Pt7InGe2 (I4/mmm) / r2SCAN meta-GGA / λ_ep⟨(ħω)²⟩: 53.8 meV² / Allen-Dynes logarithmic average frequency ω_ln calculated with the r2SCAN functional: 9.6 meV